Simulation summary

Crystal & Space group & Theory & Remark & Magnetization M [μB/atom] \\
\hline
Cd$_3$BeSe$_4$ & P$\bar{4}$3m & r2SCAN+rVV10 & - & 0.00 \\
SnSi$_2$N$_4$ & R$\bar{3}$ & DFT-HSE06 & - & 0.00 \\
CuSn2As3 & I-4m2 & r2SCAN+rVV10 & - & 0.00 \\
Sc6Se5 & C2/m & DFT-r2SCAN & - & 0.00 \\
(As4S5)(S8)3 & P1 & r2SCAN+D4 & - & 0.00 \\
Hf$_6$O & R$\bar{3}$ & DFT-r2SCAN & - & 0.00 \\
SrO$_2$ & I4/mmm & r2SCAN+U+rVV10 & - & 0.00 \\
MgIn$_3$SiAs$_4$P & C222 & DFT-r2SCAN & - & 0.00 \\
NaPb12WS14 & R-3 & r2SCAN+rVV10 & the magnetic order is undecided & 0.11 \\
CsCuHfS$_3$ & Cmcm & DFT-r2SCAN & - & 0.00 \\
TiGe$_2$Si$_9$N$_{16}$ & Pm & DFT-r2SCAN & - & 0.00 \\
Hf4ZrN5 & I4/m & DFT-r2SCAN & - & 0.00 \\
GeS$_2$ & I4$_1$/acd & DFT-HSE06 & - & 0.00 \\
Cs$_2$ThCl$_4$F$_2$ & C2/m & r2SCAN+rVV10 & - & 0.00 \\
RuMo$_2$Te$_4$ & P$\bar{1}$ & r2SCAN+rVV10 & - & 0.00 \\
La3CAs & Pnma & DFT-r2SCAN & - & 0.00 \\